regular Si-Si bond with added NH near the interface of Si4O5N2 on Si(001), 0.1 Å into the amorphous Si4O5N2 from interface 2 | HISS (remark: one site in one model; a lower state of another sort isn't counted; a lower structure may be missing; the passivant doesn't stay bonded at the defect; the defect moves or rebonds away from this site; not checked against measurements) | binding energy with respect to a gas-phase NH radical, positive when bound, with charge q = 0 before and after 4.81 eV | Eb (positive = bound) vs. free NH radical, EF = E_VBM of Si 4.81 eV | energy released on binding a free NH radical, Fermi level at the middle of the Si band gap 4.81 eV | NH-radical binding energy, positive if bound, Fermi level at the conduction-band bottom of Si 4.81 eV
V_O–NH complex near the o-HfO2(100)/a-SiO2 interface, 0.7 Å into the orthorhombic HfO2 from interface 1 | HISS (remark: one site in one model; a lower state of another sort isn't counted; the passivant doesn't stay bonded at the defect; includes a wider rearrangement of the stack; its depth differs with its charge; not checked against measurements) | binding energy (positive if bound) relative to a free NH radical (Fermi level at the VBM of orthorhombic HfO2) 11.64 eV
interfacial O-vacancy–NH complex at the a-HfO2/1L-WS2 interface, 1.1 Å into the amorphous HfO2 from interface 1 | HSE06+D3(BJ) (remark: one site in one model; the defect moves or rebonds away from this site; a lower structure may be missing; the passivant doesn't stay bonded at the defect; not checked against measurements) | binding energy with respect to a gas-phase NH radical, positive when bound, with charge q = +2 before and after 2.47 eV | binding energy (positive if bound) relative to a free NH radical (Fermi level at the VBM of monolayer WS2) 2.47 eV
Se vacancy with added NH near the interface of amorphous HfO2 on monolayer WSe2, 1.6 Å into the monolayer WSe2 from interface 1 | HISS (remark: one site in one model; not checked against measurements) | binding energy with respect to a gas-phase NH radical, positive when bound, with charge q = 0 before and after 6.34 eV | binding energy with respect to a gas-phase NH radical, positive when bound, with charge q = -1 before and after 5.34 eV | binding energy (positive if bound) relative to a free NH radical (Fermi level at the VBM of monolayer WSe2) 6.34 eV | binding energy (positive if bound) relative to a free NH radical (Fermi level at mid-gap of monolayer WSe2) 6.34 eV